α-Al2O3, complex formed by a substitutional Cl impurity at the O site and a substitutional N impurity at the O site, q = 0 | r2SCAN | average net Bader charge of 2 aluminum atoms at a distance of 1.6 Å from the defect centre: 2.48 e | atoms-in-molecules (AIM) charge of one oxygen atom 2.3 Å from the defect's center: -1.67 e | atoms-in-molecules (AIM) charge of one aluminum atom 2.3 Å from the defect's center: 2.49 e | average net Bader charge of 2 oxygen atoms at a distance of 2.4 Å from the defect centre: -1.67 e | atoms-in-molecules (AIM) charge of one aluminum atom 2.5 Å from the defect's center: 2.49 e | average net Bader charge of 2 oxygen atoms at a distance of 3.0 Å from the defect centre: -1.67 e